- orthorhombic intermetallic AgSn5 (space group Cmmm, orthorhombic): BEEF-vdW (remark: doubtful: it relaxed to a cell whose proportions differ from the given one's by over 8%) density of states within about 0.2 eV of the Fermi level 0.476 states/eV per atom
- orthorhombic intermetallic Ti3WRu4 (space group Pmmm, orthorhombic): PBEsol volume 14.3 Å³/atom
- BaBiBS4 (space group C2/m): PET-MAD-S 1.6 (machine-learned potential) formation energy -1.15 eV/atom
- orthorhombic bismuth oxysulfide (space group Pnnm, orthorhombic): PET-OMAD-S+D3(BJ) (machine-learned potential) (remark: doubtful) volume 16.8 Å³/atom
- tetragonal lead zinc mercury sulfide (PbZnHg2S4) (space group I-42m, tetragonal): PBEsol formation energy -0.36 eV/atom
- tetragonal intermetallic FePdPt2 (space group P4/mmm, tetragonal), uniaxially strained by +1.5% along [110], zero transverse strain: LAK density of states within about 0.2 eV of the Fermi level 0.555 states/eV per atom, mean Fermi velocity 4.359 10⁵ m/s, largest spin moment on one atom 3.581 μB
- Mo3N2 (space group R-3m): r2SCAN lattice constant a 2.851 Å, lattice constant c 23.88 Å, density 9.363 g/cm³, mean distance to the nearest neighbour 2.146 Å
- YAlO2S (space group P4mm): PET-OMAD-S (machine-learned potential) (remark: without LO-TO splitting) highest zone-center phonon frequency 626 cm-1
- rutile SnO2 (space group P42/mnm): r2SCAN lattice constant a 4.766 Å, lattice constant c 3.208 Å, density 6.869 g/cm³, mean distance to the nearest neighbour 2.062 Å, mean distance from Sn to its 6 nearest neighbours 2.067 Å; vs experimental value: a = 4.737, c = 3.185 Å (tetragonal), density = 6.99 g/cm³
- tetragonal zirconium ruthenium zinc germanide (ZrRu4Zn2Ge) (space group P4/mmm, tetragonal): rSCAN density of states within about 0.2 eV of the Fermi level 0.905 states/eV per atom
- trigonal intermetallic Mo2RhAl9 (space group P312, trigonal): PET-MAD-S 1.6 (machine-learned potential) lowest optical phonon at the zone centre (negative if imaginary) 110.7 cm⁻¹
- monoclinic HfCs2Cl4Br2 (space group C2/m, monoclinic), (100) in-plane biaxial strain of +2%: HSE06 calculated band gap 4.96 eV
- cubic intermetallic Be5Zn (space group F-43m, cubic): PBEsol (remark: without LO-TO splitting) highest zone-center phonon frequency 881 cm-1
- trigonal Mo2WS5Se (space group P3m1, trigonal): vdW-DF2 hole mass (harmonic mean over directions) 1.029 m_e
- CaMgO2 (space group P4/nmm): SevenNet-l3i5 (machine-learned potential) volume 13.2 Å³/atom
- trigonal indium gallium arsenide (InGaAs2) (space group P3m1, trigonal): r2SCAN lowest optical phonon at the zone centre (negative if imaginary) 31.83 cm⁻¹, mean lattice thermal conductivity at 300 K 14.72 W/(m K), lattice thermal conductivity across the c axis at 300 K 16.72 W/(m K), mean lattice thermal conductivity at 300 K with a single isotope of each element 14.83 W/(m K); vs experimental value: In0.5Ga0.5As (alloy, F-43m): thermal conductivity = 0.05 W/(cm K), or 5 W/(m K) (polycrystal, lattice part, minimum of the alloy series)